sapphire (aluminium oxide), Si_Al-Hf_Al, C3-symmetric defect with net charge 0
functional: RPBE at r2SCAN's lattice
interatomic distance d_Si–O from the defect Si, averaged over 3 adjacent O atoms: 1.732 angstrom

monoclinic zirconium oxide, Si_Zr-Mg_Zr, C1-symmetric defect with net charge -2
functional: HSE06 at r2SCAN's lattice
remark: the structure may be metastable in r2SCAN
interatomic distance d_Si–O from the defect Si, averaged over 3 adjacent O atoms: 1.637 angstrom